Calculated properties

| compound | system | functional | remark | core-level F 1s binding energy (from the vacuum level of the adsorbate-free surface, calibrated to one measured line) [eV] |
|---|---|---|---|---|
| fluorinated m-HfO₂(1̄11) at a coverage of 18.3 F atoms nm⁻² | F atom (bonded to C; one of 2 alike) of intact adsorbed CHF3, coverage 0.76 × 10¹⁴ cm⁻² | PBEsol ΔSCF on r2SCAN+rVV10 geometries | its lab check passed, but had no case like this; the surface is metastable, as it has a lower form | 694.31 |